According to hybrid DFT (HSE06), delafossite NbCuN2 has a complexity factor of the electrons in HSE06 of 4.2, an electron mass in HSE06, in the lightest direction of 0.37 mₑ, an electron mass in HSE06, in the heaviest direction of 0.47 mₑ, a least vertical distance from the electrons' band to the next, near its edge, in HSE06 of 2.38 eV, an assured complexity factor of the electrons in HSE06 of 4.2 and an assured density-of-states mass of the electrons in HSE06 of 1.04 mₑ.